Calculated properties

MgCo2S4 (magnesium cobalt sulfide) (No. 227), P dopant on a S site, substituted fraction x = 1/16; PBEsol; substitutional energy: 1.22 eV
Sr4As2O (I4/mmm), Te substituting for As, 1 in 10; r2SCAN; substitutional energy: 0.19 eV
AlGaAs2 (No. 119), Ge dopant on an As site (next to 2 Al and 2 Ga), substituted fraction x = 1/16; PET-OMat-S (machine-learned potential); substitutional energy: 1.26 eV
MoPt2Si3 (Pmc21), Ge substituting for Si (next to 2 Mo, 4 Pt and 2 Si), 1 in 12; MACE-MPA-0 (machine-learned potential); substitutional energy: 0.59 eV
cubic SrTiO3 (Pm-3m), Ta substituting for Ti, 1 in 8; RPBE (remark: doubtful: it includes the strain energy of another functional's geometry); substitutional energy: 0.42 eV
YTh3P8 (No. 6), Cl dopant on a P site (site 7 of 8), substituted fraction x = 1/16; PBEsol; substitutional energy: -2.04 eV
ScInAl2O6 (No. 146), Hf dopant on a Sc site, substituted fraction x = 1/4; r2SCAN (remark: doubtful: it includes the strain energy of another functional's geometry); substitutional energy: 2.07 eV
body-centered cubic gold, Cd substitutional, substituted fraction x = 1/32; PBE (remark: doubtful); substitutional energy: -0.30 eV
KNaTaNbO6 (No. 216), W dopant on a Nb site, substituted fraction x = 1/4; PBEsol (remark: doubtful); substitutional energy: 1.94 eV
cubic Ag2O (Pn-3m), H substituting for O, 1 in 8; PBEsol (remark: doubtful); substitutional energy: 0.77 eV
beta-silicon nitride, O dopant on a N site (site 1 of 2), substituted fraction x = 1/24; r2SCAN (remark: doubtful); substitutional energy: 1.57 eV
HfMoC (No. 157), Si dopant on a C site (site 1 of 2), substituted fraction x = 1/9; PBE (remark: doubtful: it includes the strain energy of another functional's geometry); substitutional energy: 2.52 eV